When the fourth transition state in the aqueous cleavage of the Si-N bond of Si(NH2)F2-N(SiH3)2 (a cluster model of silicon nitride) by F⁻ (3 further explicit waters, etchant at 1 mol/L, associative path; at this point: Si-N breaks and H transfer) is calculated with B3LYP-D4/C-PCM, the Si-N distance (bond to the leaving group) is 2.097 Å and the magnitude of the imaginary frequency is 1025 cm-1. When Hf_W–H_ad complex in free-standing monolayer 2H-WS₂ is calculated with r2SCAN+rVV10 (remark: the same atoms are lower as another defect; a lower bound, as the guest's own compounds aren't counted; not checked against measurements), the formation energy when neutral (W-rich, with Hf from hcp Hf and H from H2 gas) is -0.26 eV and the formation energy when neutral (S-rich, with Hf from hcp Hf and H from H2 gas) is -2.80 eV. We ran rev-vdW-DF2//r2SCAN+rVV10 on the reaction PH3(g) → PH2* + H* (dissociative adsorption; PH2 goes to the Ga atom and H to the P atom) at two bonded surface atoms (bare Ga and bare P) on bare GaP(110) (simulation cell of area 1.25 nm²) (remark: r2SCAN+rVV10 missed its lab check on barriers) and found that its activation barrier (from the adsorbed state) is 1.21 eV, its transition-state energy (relative to the separated reactants) is 0.44 eV and its reverse barrier is 1.20 eV. We ran scalar-relativistic Hartree-Fock on an isolated pair of neutral Cu and Tc atoms (lowest electronic state found, spin-unrestricted) (remark: unlike r2SCAN's) and found that its net number of unpaired spins (1.8 Å apart) is 6 and its net number of unpaired spins (2 Å apart) is 6. We ran r2SCAN+rVV10 on MoO₂Cl₂ precursor or reactant on an unpassivated monoclinic HfO₂(001) surface (coverage 0.95 per nm², reacted: split into MoO2Cl (on Hf and O) and Cl (on Hf), 1 Mo-Cl bond opened) (remark: not checked against measurements; the surface is metastable, as it has a lower form; other products may be lower) and found that its reactive adsorption energy from the gas (negative if exothermic) is -4.39 eV. When the etch step (*Si)2(*SiCl)SiCl + H2O(g) → (*Si)2(*SiCl)Si(OH) + HCl(g) (H2O replacing Cl) on Si(100)-2×1 with the dangling bond of every dimer atom saturated by one Cl (in-plane cell area of 1.18 nm²) is calculated with r2SCAN+rVV10 (remark: its k-points omit Γ, so the gap may be too wide), the highest occupied level of the slab (before the step, relative to vacuum) is -6.21 eV, the lowest unoccupied level of the slab (before the step, relative to vacuum) is -4.70 eV and the highest occupied level of the slab (after the step, with any gaseous product gone, relative to vacuum) is -6.02 eV. When one Al atom on free-standing monolayer h-BN with an isolated B vacancy, rim-substituted by 3 O atoms is calculated with r2SCAN+rVV10 (remark: not checked against measurements), the barrier to pass through the sheet from where it lands is 1.32 eV. We ran r²SCAN on an O atom (bonded to 1 In, 2 Ga and 1 Zn; 3.70 Å from the defect) at an O vacancy (charge +2; the missing O was bonded to 3 In; nearest metals In at 1.9 Å, In at 2.3 Å, In at 2.3 Å, Ga at 3.0 Å and Ga at 3.5 Å) in amorphous InGaZnO4 (cooled at 3 K/ps) (remark: not checked against measurements; a learned potential made the glass; without the cell's charged background, about 0.2 eV higher per unit of positive charge; with the core hole its sign may differ) and found that its initial-state O 1s binding-energy shift (relative to its element's mean in the defect-free film) is 0.82 eV and its initial-state O 1s binding-energy shift (relative to the same atom without the defect) is 0.36 eV. When F incorporated on the C sublattice (F_{C}) in 3C-SiC (charge state +1, off-center F, free-carrier scattering neglected) is calculated with r2SCAN + T-matrix and Boltzmann transport (remark: this method missed its lab check on dopants that give free carriers; the defect's scattering is probably a little low; may not be converged in the phonon mesh; its structure depends on the supercell's size), the threshold defect concentration (lowering the lattice thermal conductivity at 300 K by 10%) is 2.8e+18 cm⁻³ and the threshold defect concentration (lowering the lattice thermal conductivity at 300 K by 50%) is 5.7e+19 cm⁻³. When C incorporated on the In sublattice (C_{In}) in zinc-blende InP (defect charge +1, carrier-phonon scattering not included) is calculated with r2SCAN + T-matrix and Boltzmann transport (remark: this method missed its lab check on dopants that give free carriers; the defect's scattering is probably a little low), the lattice thermal conductivity at 300 K (1e17 defects/cm³) is 64.0 W/(m K), the lattice thermal conductivity at 300 K (1e18 defects/cm³) is 62.1 W/(m K), the lattice thermal conductivity at 300 K (1e19 defects/cm³) is 50.2 W/(m K), the lattice thermal conductivity at 300 K (1e20 defects/cm³) is 24.8 W/(m K) and the lattice thermal conductivity at 300 K (1e21 defects/cm³) is 10.1 W/(m K). When an K atom dissolved interstitially in amorphous LaAlO₃ (charge state +1, E_F at midgap, averaged over the lowest-energy site of each cell) is calculated with PBEsol on r2SCAN geometries (remark: not checked against measurements; a learned potential made the glass), the solution energy (against bulk K) is -0.89 eV and the solution energy (against a free K atom) is -1.81 eV. When an O atom (bonded to 3 In; 3.59 Å from the defect) at an O vacancy holding two H (charge +2; as one H on metal and a hydroxyl; the missing O was bonded to 1 In and 2 Ga; nearest metals In at 1.8 Å, Ga at 1.8 Å, Ga at 2.7 Å, Ga at 2.9 Å and Ga at 3.5 Å) in amorphous In-Ga oxide (In:Ga = 3:1) is calculated with HSE06 on r2SCAN geometries (remark: such values missed their lab check; a learned potential made the glass), the quadrupole coupling C_Q of ¹⁷O is 2.83 MHz. When SiH3Br adsorbed on W(110) is calculated with r2SCAN+rVV10//rev-vdW-DF2 (remark: the same calculation in rev-vdW-DF2 missed its lab check; some starts fell apart, so it may be short-lived), the adsorption energy (negative if bound) is -3.25 eV and the formation energy (against SiH4(g), HBr(g) and H2(g)) is -4.02 eV. We ran r2SCAN+rVV10 on Ga2Cl6 adsorbed on bare Cu(111) (coverage 1.14 per nm², reacted: split into Ga2Cl3 (on Cu) and 3 × Cl (on Cu), 4 Ga-Cl bonds opened) (remark: this method missed its lab check; other products may be lower) and found that its reactive adsorption energy from the gas (negative if exothermic) is -3.65 eV. When a stack of α-In2Se3-type Ga2Se3 (fourfold side down), α-In2Se3-type Ga2Se3 (fourfold side down) and α-In2Se3-type Ga2Se3 (fourfold side up) (bottom to top) in AbBcA BaAcB AcBbA stacking (site letters run upward through the stack, cations lowercase and anions uppercase) is calculated with rev-vdW-DF2 with spin-orbit coupling (remark: not checked against measurements; rough, as the gap is nearly or fully closed), the mean electrostatic potential at layer 2's atoms minus layer 1's (from the bottom) is -842.3 mV and the mean electrostatic potential at layer 3's atoms minus layer 2's (from the bottom) is 31.3 mV. We ran r²SCAN on a Zn atom (bonded to 4 O; to 5 O without the defect; 2.35 Å from the defect) at an O vacancy (charge 0; the missing O was bonded to 1 In, 1 Ga and 2 Zn; nearest metals Ga at 1.7 Å, Zn at 1.7 Å, In at 1.8 Å, Zn at 2.3 Å and In at 3.4 Å) in a-InGaZnO (In:Ga:Zn = 1:1:2) (remark: not checked against measurements; a learned potential made the glass; with the core hole its sign may differ) and found that its initial-state Zn 1s binding-energy shift (relative to its element's mean in the defect-free film) is 0.33 eV and its initial-state Zn 1s binding-energy shift (relative to the same atom without the defect) is 0.50 eV.